compound  space group  functional  remark  energy of mixing from Cs2TiBrI5 and Cs2TiBrCl5 in the I4mm structure [meV/atom]
TiCs$_{2}$BrI$_{2}$Cl$_{3}$  #8  HSE06+D3(BJ)-ATM  doubtful: it includes the strain energy of another functional's geometry  16.24